Computed values

hexagonal Fe6GaGe (P-6m2); DFT (r2SCAN); density: 8.13 g/cm³